Simulation summary

- Hg3SnTe2Cl6 (#12): HSE06 hybrid DFT theoretical smallest direct gap 2.92 eV, theoretical band gap with SOC 2.66 eV, theoretical spin-orbit-corrected direct band-gap energy 2.83 eV